DFT results

CaSrBa2C4O12 (Pm, No. 6) by r2SCAN+rVV10 (remark: doubtful) -> effective mass of electrons 1.04 m_0
Ba<sub>3</sub>Ca (P4/mmm, no. 123), lattice parameters set to Ba<sub>3</sub>Sr values by DFT-r2SCAN (remark: doubtful: the average over energy may be far from the value at the Fermi level itself, and can even change the other way) -> mean density of states in a window of roughly ±0.2 eV centred on E<sub>F</sub> 1.560 states/eV per atom
ZrVB<sub>4</sub> (P6/mmm, no. 191), 2/2 superlattice by PBEsol+SOC -> mean density of states in a window of roughly ±0.4 eV centred on E<sub>F</sub> 0.270 states/eV per atom
MgZn<sub>2</sub>PBr<sub>3</sub> (Pm, no. 6) by DD-RSH-CAM -> calculated energy gap 3.8 eV
Al<sub>3</sub>InTe<sub>4</sub> (I-42m, no. 121) by PET-OMat-S (machine-learned potential) -> largest normal-mode wavenumber at the simulation cell's Brillouin-zone center 286.0 cm-1
SrLa<sub>2</sub>SnO<sub>6</sub> (R-3, no. 148) by DFT-r2SCAN -> lowest optical-branch frequency at the BZ center (negative for an imaginary mode) 109.3 cm-1, mean clamped-ion dielectric constant 4.020, long-wavelength index of refraction (isotropic average) 2.005, optical anisotropy Δn (n<sub>e</sub> − n<sub>o</sub>) -0.076
Mg4NbVAs6 (Cm) by DFT-PBEsol (remark: doubtful: it relaxed to a cell whose proportions differ from the given one's by over 8%) -> lowest optical-branch frequency at the BZ center (negative for an imaginary mode) 43.04 cm-1
Pb<sub>2</sub>SbAsO<sub>4</sub>I<sub>2</sub> (Amm2, no. 38) by vdW-DF3-opt1 (remark: doubtful: the cell and its end members may not have kept one structure) -> formation energy referenced to the Cmcm phases of PbSbO<sub>2</sub>I and PbAsO<sub>2</sub>I 4.625 meV per atom
In<sub>3</sub>RhGa<sub>2</sub> (Immm, no. 71), lattice parameters set to Mg<sub>3</sub>RhGa<sub>2</sub> values by DFT-HSE06 (remark: doubtful: it relaxed to a cell whose proportions differ from the given one's by over 8%) -> mean density of states in a window of roughly ±0.2 eV centred on E<sub>F</sub> 0.309 states/eV per atom
Mg<sub>2</sub>HgZn<sub>3</sub>S<sub>6</sub> (P3m1, no. 156) by DFT-HSE06 -> ΔE<sub>f</sub> -1.0 eV/atom
MnCd<sub>3</sub>O<sub>4</sub> (Pmmm, no. 47) by DFT-HSE06 (remark: doubtful) -> calculated energy gap 0.4 eV
K2AgIrCl6 (P-3m1), +1% uniaxial strain along [1-100] by DFT-HSE06 -> calculated energy gap 3.5 eV
HfTi<sub>2</sub>Mo (Immm, no. 71), lattice parameters set to HfTi<sub>2</sub>Cr values by DFT (LDA) -> mean density of states in a window of roughly ±0.2 eV centred on E<sub>F</sub> 1.115 states/eV per atom, mean carrier speed at the Fermi energy 3.195 10⁵ m/s
SrLa<sub>2</sub>O<sub>4</sub> (Cmcm, no. 63) by r2SCAN+rVV10 (remark: doubtful: it includes the strain energy of another functional's geometry) -> ΔE<sub>f</sub> -3.5 eV/atom
TaTi<sub>2</sub>SiC<sub>4</sub> (P3m1, no. 156) by DFT-HSE06 (remark: without LO-TO splitting) -> highest optical phonon frequency at Γ 777 cm-1
Ni2CuIn3 (P-3m1) by PET-OMat-S (machine-learned potential) -> ΔE<sub>f</sub> 0.0 eV/atom